First-principles data

| crystal | space group | theory | remark | lowest zone-center optical phonon frequency (negative if imaginary) [cm-1] |
|---|---|---|---|---|
| SrBi₂O₆ | No. 162 | vdW-DF-cx | - | 69.31 |
| antiperovskite Mn3AgN | Pm-3m | r²SCAN | not the ground state | 149.6 |
| Nb₈Au | No. 139 | r²SCAN | - | 99.01 |
| ZrTi₂B₆ | No. 166 | GGA-PBEsol | - | 292.7 |